First-principles data

MgZn2SSe2 (space group Cmc2_1, orthorhombic) by vdW-DF2 => electron band mass 0.14 mₑ
Ca2BiIO6 (space group R3, rhombohedral) by r²SCAN => electron band mass 0.67 mₑ
BeHg4Se5 (space group I-4, tetragonal) by HSE => electron band mass 0.05 mₑ
ordered GeS0.5Se0.25Te0.25 (space group Cm, monoclinic) by optB86b-vdW => electron band mass 0.14 mₑ